DFT results

HSE06@PBE predicts that K2SnI6 (P4/mnc) has a theoretical energy gap of 1.3 eV.
WC predicts that rocksalt TiN has a K0 of 301 GPa. In the lab, TiN (Fm-3m) shows a bulk modulus of 318 GPa (rock-salt).
hybrid DFT (HSE06) predicts that cubic Zn4TeSe3 (P-43m) has a theoretical energy gap of 2.2 eV.
DFT (LDA) gives monoclinic ScBN2 (C2/m) an E_form of -1.5 eV per atom.